1. TlPu(CO3)2 (C2/c): r2SCAN+U mean Bader charge (Tl) 0.85 e, mean Bader charge (Pu) 2.28 e, mean Bader charge (C) 2.36 e, mean Bader charge (O) -1.31 e
2. rhombohedral Sr2Rh2Zn15 (R-3m, rhombohedral): DFT (r2SCAN) width of hyperbolic range 0.00 eV, mean interband ε2 from 800 to 2500 nm 63
3. tetragonal MgFeRuP2 (I-4m2, tetragonal): DFT (r2SCAN) electrons per atom (filled shells, Fe 3d) 7.1, band centre from the Fermi level (filled shells, Fe 3d) -2.09 eV, electrons per atom (filled shells, Ru 4d) 7.6, band centre from the Fermi level (filled shells, Ru 4d) -3.49 eV, electrons per atom (filled shells, P 3p) 3.7, band centre from the Fermi level (filled shells, P 3p) -5.50 eV
4. hexagonal ScAgSn (P-62m, hexagonal): DFT (r2SCAN) states at the Fermi level 0.18 per eV per atom
5. monoclinic MnNpBr5 (C2/c, monoclinic): hybrid DFT (HSE06) calculated least direct gap 3.56 eV
6. NbV2Sn (P4/mmm): DFT (r2SCAN) mean Bader basin volume (Nb) 17.9 Å³, mean Bader basin volume (V) 13.5 Å³, mean Bader basin volume (Sn) 23.0 Å³
7. Ba2Au3InBi4 (P-4m2): r2SCAN+rVV10 interband ε2 (0.5 eV) 29, interband ε2 (0.75 eV) 21, interband ε2 (1 eV) 23, interband ε2 (1.25 eV) 22, interband ε2 (1.5 eV) 23, interband ε2 (2 eV) 17
8. tetragonal Sc2AgAl2 (P4/mbm, tetragonal): DFT (r2SCAN) plasma frequency 3.23 eV, rms Fermi velocity 3.38 ×10⁵ m/s, resistivity times mean free path 17.2 ×10⁻¹⁶ Ω m², lowest plasma frequency 2.94 eV, highest plasma frequency 3.76 eV, resistivity times mean free path along best axis 13.3 ×10⁻¹⁶ Ω m²